Sr$_{3}$Pd$_{16}$O$_{32}$ (space group P$\bar{1}$, triclinic)
functional: DFT-r2SCAN
net magnetization: 0.12 μB per atom

PbLa$_{3}$I$_{3}$ (space group I4$_{1}$32, cubic)
functional: DFT-HSE06
calculated band-gap energy: 0.00 eV